Calculated properties

When a (001)-oriented LiYS$_2$ surface (I4$_1$/amd) (t$_{film}$ = 11.0 Å) is calculated with HSE06, the CBM depth below vacuum is 2.73 eV.

When $\mathrm{Cu_{i}}^{0}$ in MoSi$_2$O$_6$ (C2/c) (supercell size: 36 atoms) is calculated with LDA, the average DOS within approximately ±0.4 eV of the Fermi level is 0.201 states/eV per atom, the net spin magnetic moment per cell is 0.014 μB and the max. atomic spin moment m$_s$ is 0.004 μB.